First-principles data

BaTiO3 (space group Amm2), +4.5% uniaxial strain along [100], other dimensions held | GW (G0W0 from PBE) | calculated smallest direct gap: 4.301 eV; vs measured: unstrained BaTiO3 (tetragonal, P4mm): smallest direct gap 3.05 eV (single crystal, 298 K, from k^2 extrapolation, optical absorption edge)
CoMnNb2Sb2 (space group R3m, no. 160) | PBE | lowest optical phonon at the zone centre (negative if imaginary): 129.3 cm⁻¹